RPBE + defect scattering theory gives interstitial C next to a vacancy of V in Al3V in I4/mmm (D022 structure) (remark: not checked against measurements; only the initial slope, as a whole at.% may add far less; may not be converged with the cell's size; probably only metastable against splitting into two defects) a Tr(Δρ_0)/(3c) (c → 0) of 477 μΩ cm per at.%. LAK + defect scattering theory gives V_Ti-N_i in titanium monosilicide in Pnma (remark: not checked against measurements; only the initial slope, as a whole at.% may add far less) a Tr(Δρ_0)/(3c) (c → 0) of 123 μΩ cm per at.%.